First-principles data

crystal, space group, system, functional, remark, uniaxial-strain ideal strength σ_ideal at the first Cauchy stress maximum [GPa], ε_eng at peak tensile stress [%]
carborundum (SiC), "P6_3mc, No. 186", "4H polytype, uniaxial strain perpendicular to (10-10), fixed lateral lattice parameters", RPBE, not checked against measurements, 46.5, 16.7
indium(III) phosphide (InP), "F-43m, No. 216", "under uniaxial strain perpendicular to (111), in-plane lattice parameters fixed", RPBE, not checked against measurements, 9.02, 14.2